## ZrFeAs2 [#129]
r²SCAN + spin-orbit coupling results
magnetic anisotropy constant: -0.83 MJ/m³
magnetic anisotropy energy: -0.35 meV per magnetic atom

## V5Ru6Pd [#71]
r²SCAN + spin-orbit coupling results
magnetic anisotropy constant: 0.12 MJ/m³
magnetic anisotropy energy: 0.029 meV per magnetic atom

## CrPt2Cu [Pmmm]
r²SCAN + spin-orbit coupling results
magnetic anisotropy constant: 2.62 MJ/m³
magnetic anisotropy energy: 0.91 meV per magnetic atom

## Fe5Co3 [#47]
r²SCAN + spin-orbit coupling results
magnetic anisotropy constant: 0.036 MJ/m³
magnetic anisotropy energy: 0.0026 meV per magnetic atom
magnetic anisotropy field: 0.037 T
magnetic hardness parameter: 0.09
bound on the energy product: 71 kJ/m³

## Fe2NbSn [#225]
r²SCAN + spin-orbit coupling results
magnetic anisotropy constant: -0.12 MJ/m³
magnetic anisotropy energy: -0.022 meV per magnetic atom

## Bi2ZnFeO6 [#146]
r²SCAN + spin-orbit coupling results
magnetic anisotropy constant: 0.26 MJ/m³
magnetic anisotropy energy: 0.21 meV per magnetic atom

## L12 Mn3Ge [Pm-3m]
r²SCAN + spin-orbit coupling results
magnetic anisotropy constant: -0.81 MJ/m³
magnetic anisotropy energy: -0.093 meV per magnetic atom
experiment: Mn3Ge (D0_22, I4/mmm): magnetic anisotropy constant = 0.91 MJ/m³ (298 K)

## Co2IrGa3 [#123]
r²SCAN + spin-orbit coupling results
magnetic anisotropy constant: 0.46 MJ/m³
magnetic anisotropy energy: 0.11 meV per magnetic atom